Calculations on a single F adatom on Re(0001) with r2SCAN+rVV10 yield a shortest distance to an Re atom at the transition state of the lowest-barrier hop of 2.27 angstrom, a z_TS − z_top(clean) for the lowest-barrier hop of 1.69 angstrom, a net atomic charge from Bader analysis at the saddle of the easiest hop of -0.70 e and an abs(m_s) of the adatom from Hirshfeld partitioning, saddle point of the lowest-barrier hop of 0.00 Bohr magnetons.